BH3* on F-precovered Mo(321), 10.8 F nm⁻², supercell area of 1.11 nm² / r²SCAN+rVV10//rev-vdW-DF2 (remark: the same calculation in rev-vdW-DF2 missed its lab check on clean surfaces; the layer rearranges into a higher form than its reference, and a lower one may exist) / adsorption energy E_ads (negative = bound) -1.75 eV / coverage-induced change in adsorption energy from the clean surface (positive if weaker) 1.37 eV
CH3 adsorbed on Ru(0001) precovered with 1.9 chd per nm², 1.59 nm² cell, chd: 1,3-cyclohexadiene / rev-vdW-DF2 (remark: this method missed its lab check on clean surfaces) / adsorption energy E_ads (negative = bound) -2.30 eV
NH3 adsorbed on Rh(211) precovered with 2.8 CH2CHCH2 per nm², 1.07 nm² cell / RPBE//rev-vdW-DF2 (remark: the same calculation in rev-vdW-DF2 missed its lab check on clean surfaces) / adsorption energy E_ads (negative = bound) -0.19 eV / coverage-induced change in adsorption energy from the clean surface (positive if weaker) 0.52 eV
SiH3N(CH3)2 on the Si-terminated CoSi2(111) surface with a precoverage of 3.4 EtCp per nm², supercell area of 1.49 nm² / r²SCAN+rVV10//rev-vdW-DF2 (remark: the same calculation in rev-vdW-DF2 missed its lab check on clean surfaces; the layer has a lower arrangement that the search missed) / adsorption energy E_ads (negative = bound) -0.42 eV
CH3OH adsorbed on Ir(111) precovered with 2.9 PF3 per nm², 1.03 nm² cell / RPBE//rev-vdW-DF2 (remark: the same calculation in rev-vdW-DF2 missed its lab check on clean surfaces) / adsorption energy E_ads (negative = bound) -0.02 eV / coverage-induced change in adsorption energy from the clean surface (positive if weaker) 0.02 eV
NH2 adsorbed on AlN(0001), with OH on three in four of the top Al atoms and H2O on the rest, coverage 1.00 per nm², intact / r²SCAN+rVV10 (remark: not checked against measurements; the slab has an unscreened polarization field; the surface is metastable, as it has a lower form) / adsorption energy (negative if bound) -0.49 eV
BCl3 on the GaN(0001) surface with three Cl atoms per four top-layer Ga, molecularly adsorbed at 0.95 per nm² / rev-vdW-DF2//r²SCAN+rVV10 (remark: not checked against measurements; distant slab atoms move, so it may depend on the cell's size; the slab has an unscreened polarization field) / adsorption energy (negative if bound) -0.28 eV
Ni(dmap)2 adsorbed on Ni/Si-terminated NiSi(111) precovered with 3.9 I per nm², 1.54 nm² cell, dmap: 1-dimethylamino-2-propoxide / RPBE//rev-vdW-DF2 (remark: the same calculation in rev-vdW-DF2 missed its lab check on clean surfaces) / adsorption energy E_ads (negative = bound) -1.04 eV
Cu(Me-amd) adsorbed on Al/Cu-terminated η2-CuAl(001) (axes b < c < a), Me-amd: N,N'-dimethylacetamidinate / optB88-vdW//rev-vdW-DF2 (remark: the same calculation in rev-vdW-DF2 missed its lab check) / adsorption energy E_ads (negative = bound) -4.60 eV / reaction energy to form it from solid copper and gaseous CH4, NH3 and H2 2.80 eV
CH4 adsorbed on Al-terminated γ-TiAl(110) precovered with 10.2 CH3 per nm², supercell area of 1.37 nm² / rev-vdW-DF2 (remark: this method missed its lab check on clean surfaces; the surface itself rearranges; the layer rearranges into a lower form than its reference; may include a further rebuilding of the surface) / adsorption energy E_ads (negative = bound) -0.12 eV / coverage-induced change in adsorption energy from the clean surface (positive if weaker) -0.01 eV
SiH3(NiPr2) on amorphous HfO2 bearing 6.7 nm⁻² F, molecularly adsorbed at 0.84 per nm² / r²SCAN+rVV10 (remark: not checked against measurements; one small patch, and a learned potential made the glass; the surface is metastable, as it has a lower form) / adsorption energy (negative if bound) -1.21 eV
atomic N adsorbed on hydroxylated monoclinic ZrO2(-111), with 2.3 terminal OH, 2.3 bridging OH and 2.3 H2O per nm², coverage of 0.75 × 10¹⁴ cm⁻² / HSE06-D3//r²SCAN+rVV10 (remark: not checked against measurements; at best metastable, as a reacted form is lower in r2SCAN+rVV10; a bond of the surface opens) / adsorption energy (negative if bound) -1.58 eV / adsorption energy E_ads, with ½ E(N2) as the adsorbate reference 3.33 eV
Al(EtCp) adsorbed on Al-terminated NiAl(100) / r²SCAN+rVV10//rev-vdW-DF2 (remark: the same calculation in rev-vdW-DF2 missed its lab check; an adsorbate's ring lies on the surface, and has nearly left its metal) / adsorption energy E_ads (negative = bound) -2.84 eV / ΔEf (vs. Al(s), CH4(g), H2(g)) 6.21 eV
atomic Br adsorbed on Si-terminated tetragonal WSi2(112) precovered with 14.5 Si per nm², 1.24 nm² cell / RPBE//rev-vdW-DF2 (remark: the same calculation in rev-vdW-DF2 missed its lab check on clean surfaces; the search may have missed a lower arrangement of the layer) / adsorption energy E_ads (negative = bound) -2.79 eV / coverage-induced change in adsorption energy from the clean surface (positive if weaker) 0.13 eV
GaMe3 adsorbed on bare Si(111), with adatoms and rest atoms (2×2), coverage 0.65 per nm², intact / RPBE-D3//r²SCAN+rVV10 (remark: the same calculation in r2SCAN+rVV10 missed its lab check; at best metastable, as a reacted form is lower in r2SCAN+rVV10) / adsorption energy (negative if bound) -0.79 eV
O3/α-cristobalite SiO2(101) with 4.9 Si–H nm⁻², molecularly adsorbed at 0.61 per nm² / RPBE-D3//r²SCAN+rVV10 (remark: not checked against measurements; at best metastable, as a reacted form is lower in r2SCAN+rVV10) / adsorption energy (negative if bound) -0.13 eV
W(NtBu)2(NMe2)2 adsorbed on fluorinated rutile TiO2(110), with 5.2 terminal F and 5.2 bridging F per nm², molecularly adsorbed at 0.65 per nm² / r²SCAN+rVV10 (remark: not checked against measurements; the gap nearly closes, so it's sensitive to the cell and method; depends on the slab's thickness; the surface is metastable, as it has a lower form) / adsorption energy (negative if bound) -1.49 eV
CO on GaAs(100)-(2×2) whose top layer is As dimers, each capped by one H, molecularly adsorbed at 0.78 per nm² / HSE06-D3//r²SCAN+rVV10 (remark: not checked against measurements) / adsorption energy (negative if bound) -0.25 eV
HNMe2 adsorbed on hydroxylated α-Al2O3(0001), with 5.1 terminal OH and 5.1 bridging OH per nm², molecularly adsorbed at 0.73 per nm² / HSE06-D3//r²SCAN+rVV10 (remark: not checked against measurements; at best metastable, as a reacted form is lower in r2SCAN+rVV10; a bond of the surface opens) / adsorption energy (negative if bound) -1.30 eV
RhF6_ad on the RhAl(110) facet terminated by both Al and Rh and already bearing CH3CH(CH2)CH3 at a surface density of 3.0 nm⁻², supercell area of 1.01 nm² / rev-vdW-DF2 (remark: this method missed its lab check on clean surfaces; it may split as it lands) / adsorption energy E_ads (negative = bound) -7.24 eV
Si2H6/Si-terminated Mo3Si(110) with an Cl precoverage of 8.9 nm⁻², supercell area of 1.35 nm² / optB88-vdW//rev-vdW-DF2 (remark: the same calculation in rev-vdW-DF2 missed its lab check on clean surfaces; an adsorbed state may be short-lived) / adsorption energy E_ads (negative = bound) -0.34 eV
Hf(NMe2)4 adsorbed on β-Si3N4(0001) with 6.0 Cl and 6.0 NH per nm², molecularly adsorbed at 0.67 per nm² / ωB97M-V//r²SCAN+rVV10 (remark: not checked against measurements) / adsorption energy (negative if bound) -0.66 eV
TaF5 adsorbed on Al-terminated Al3Ta(110) precovered with 17.2 Al per nm², 1.4 nm² cell / r²SCAN+rVV10//rev-vdW-DF2 (remark: the same calculation in rev-vdW-DF2 missed its lab check on clean surfaces) / adsorption energy E_ads (negative = bound) -1.11 eV / coverage-induced change in adsorption energy from the clean surface (positive if weaker) 1.46 eV
ZrCp(NMe2)3 adsorbed on a free monolayer of WS2, coverage 0.72 per nm², intact / rev-vdW-DF2//r²SCAN+rVV10 (remark: not checked against measurements) / adsorption energy (negative if bound) -0.71 eV
CH3CH2OH adsorbed on clean NiO(100), molecularly adsorbed at 0.73 per nm² / r²SCAN+rVV10 (remark: not checked against measurements; no Hubbard U) / adsorption energy (negative if bound) -0.96 eV
SiH3Cl adsorbed on the F-precovered (16.9 nm⁻²), Si-terminated (112) surface of tetragonal MoSi2, supercell area of 1.24 nm² / r²SCAN+rVV10//rev-vdW-DF2 (remark: the same calculation in rev-vdW-DF2 missed its lab check on clean surfaces; the surface itself rearranges; the layer has a lower arrangement that the search missed; may include a further rebuilding of the surface) / adsorption energy E_ads (negative = bound) -0.36 eV / coverage-induced change in adsorption energy from the clean surface (positive if weaker) -0.02 eV
MoO2Cl2 adsorbed on clean zinc-blende ZnS(110), molecularly adsorbed at 0.82 per nm² / ωB97M-V//r²SCAN+rVV10 (remark: the same calculation in r2SCAN+rVV10 missed its lab check) / adsorption energy (negative if bound) -1.09 eV
SiBr3CH3* on Si-terminated HfSi(210) (cell axes b < c < a) / rev-vdW-DF2 (remark: this method missed its lab check) / adsorption energy E_ads (negative = bound) -0.89 eV / formation energy referenced to gas-phase CH4, SiH4, HBr and H2 -3.14 eV
adsorbed C2H6 on Al-terminated Ni2Al3(10-11) / RPBE//rev-vdW-DF2 (remark: the same calculation in rev-vdW-DF2 missed its lab check) / adsorption energy E_ads (negative = bound) 0.09 eV / energy of formation from CH4(g) and H2(g) 0.91 eV
MoCl5 adsorbed on bare rutile SnO2(110), coverage 0.78 per nm², intact / HSE06-D3//r²SCAN+rVV10 (remark: not checked against measurements; the gap nearly closes, so it's sensitive to the cell and method; depends on the slab's thickness; at best metastable, as a reacted form is lower in r2SCAN+rVV10) / adsorption energy (negative if bound) -2.37 eV
SiH(NMe2)3 adsorbed on hydroxylated β-Ga2O3(010), with 5.8 terminal OH and 5.8 bridging OH per nm², coverage 0.73 per nm², intact / HSE06-D3//r²SCAN+rVV10 (remark: not checked against measurements) / adsorption energy (negative if bound) -0.97 eV